Computed values

With r2SCAN, we obtain for an In atom (neighbours O at 2.07, 2.09, 2.18, 2.23 and 2.59 Å; H at 1.83 Å; nearest metal Ga at 3.11 Å; 1.83 Å from the defect) at interstitial H (charge -1; as H on metal; nearest metals In at 1.8 Å, Zn at 2.0 Å, In at 2.2 Å, In at 2.7 Å and Zn at 2.8 Å) in amorphous InGaZnO$_{4}$ (a-InGaZnO$_{4}$) (remark: such values missed their lab check, which had only other elements; a learned potential made the glass; usually not the lowest form at this charge; the sign means little, as η is near 1) an indium-115 quadrupolar coupling C_Q of 283 MHz and an asymmetry parameter η of the electric field gradient tensor of 0.91.
With LAK on r²SCAN geometries, we obtain for an In atom (bonded to 6 O at 2.09 to 2.58 Å) in amorphous In-Ga-Zn oxide (In:Ga:Zn = 2:1:1) (defect-free, quenched sample 7) (remark: such values missed their lab check, which had only other elements; a learned potential made the glass) an indium-115 quadrupolar coupling C_Q of 138 MHz.